P21/c Hf$_{0.5}$Zr$_{0.5}$O$_2$ co-doped with 6.25% Al and 3.12% Ce on the cation sublattice, charge-compensated by vacancies on 1.56% of O sites, stress-free, one quasi-random Zr15Hf14Al2CeO63 cell | LDA (remark: not checked against measurements) | shortest axis of the pseudocubic unit cell 5.072 angstrom | pseudocubic lattice parameter b$_{pc}$, with a$_{pc}$ ≤ b$_{pc}$ ≤ c$_{pc}$ 5.132 angstrom | largest pseudocubic lattice parameter 5.225 angstrom
Ru(Me-amd)2(CO) adsorbed on Ru/Si-terminated CsCl-type RuSi(110), Me-amd: N,N'-dimethylacetamidinate | rev-vdW-DF2 | d(Ru–C) in the adsorbate 1.87 angstrom | d(C–O) in the adsorbate 1.17 angstrom
an O vacancy holding two H in amorphous In-Ga-Zn oxide (In:Ga:Zn = 1:1:4), mean over sites | HSE06 + transition-state theory with r2SCAN prefactors (remark: a learned potential made the glass; not checked against measurements) | log10 rate constant (s⁻¹) at 100 °C for M–H → M′–H transfer over the lowest barrier, q = 0 2.6 | log10 rate constant (s⁻¹) at 250 °C for M–H → M′–H transfer over the lowest barrier, q = 0 5.5 | log10 rate constant (s⁻¹) at 400 °C for M–H → M′–H transfer over the lowest barrier, q = 0 7.1
H_i in low-density a-InGaZnO$_4$ (ρ = 4.75 g/cm³), charge -1, with H bonded to In at 1.72 Å, and 2.83 Å from the nearest O | r2SCAN (remark: a learned potential made the glass; this method's wavenumbers just missed their lab check) | highest harmonic vibrational frequency of H 1760 cm⁻¹ | q$_{Bader}$(H) -0.33 e
amorphous In-Ga-Zn-O (In:Ga:Zn = 5:1:6), O atom (bonded to 1 In and 3 Zn at 1.98 to 2.17 Å), defect-free, quenched sample 2 | r2SCAN with semicore states (remark: such values missed their lab check; a learned potential made the glass) | ¹⁷O quadrupole coupling constant (C_Q) -4.97 MHz
Zn/W co-substituted Pca2₁ ZrO$_2$ (Zn on 3.12% of cation sites, W on 3.12% of cation sites), stress-free, one quasi-random Zr30ZnWO64 cell | r2SCAN | average clamped static dielectric constant 27.4 | static dielectric tensor component ε$_{11}$ at fixed strain, with 1 along the long axis a 22.5 | strain-clamped static dielectric constant ε$_{bb}$ 29.5 | static dielectric constant along the polar c axis at fixed strain 30.2
the Σ31 (651)[-111] symmetric tilt grain boundary in bcc Ta | PBEsol (remark: the same calculation in r2SCAN missed its lab check; may depend on the cell's size) | E$_{GB}$ 1.108 J/m²
atomic H adsorbed on Ge(100)-(2×1), with one H on each dimer atom, coverage 0.78 per nm², reacted: H2 (with H from the surface, unbound) | HSE06-D3//r2SCAN+rVV10 (remark: not checked against measurements; other products may be lower) | reaction energy for chemisorption from the gas, with reaction at the surface (negative = exothermic) -1.46 eV
sinoite (Si$_2$ON$_2$), Ni$_{Si}$ | DD-RSH-CAM (remark: this method missed its lab check) | lowest stable charge state q -2 e
gaseous MoOF2, name: difluorooxomolybdenum | binary-encounter-Bethe (BEB) theory on Hartree-Fock orbitals with an ωB97M-V threshold (remark: not checked against measurements; Hartree-Fock's electronic state may differ from DFT's) | maximum total EI cross section 6.88 Å² | energy of the electron-impact ionisation cross-section maximum 109 eV
reaction Pt(CH3)2(cod)(g) + SiCl4(g) → PtSi(s) + 2 CH2CHCCH(g) + 2 CH3(g) + 4 HCl(g), cod: 1,5-cyclooctadiene | CCSD(T) with measured sublimation enthalpies and rev-vdW-DF2's formation energy of the solid | ΔH_298K for the reaction 9.24 eV
first transition state in the aqueous cleavage of the Si-O bond of Si(OH)3-OGa(OH)2(H2O) (a cluster model of a silicate of Ga) by water, 3 further explicit waters, in pure water, associative path; at this point: Si-O forms | ωB97M-V/SMD//B3LYP-D4 | bond order (Wiberg) of the Si–O linkage to the departing fragment 0.54 | partial charge on the central Si from IAO population analysis 1.90 e | q$_{IAO}$(leaving O) -0.84 e | Wiberg bond order of the Si–O bond being formed 0.21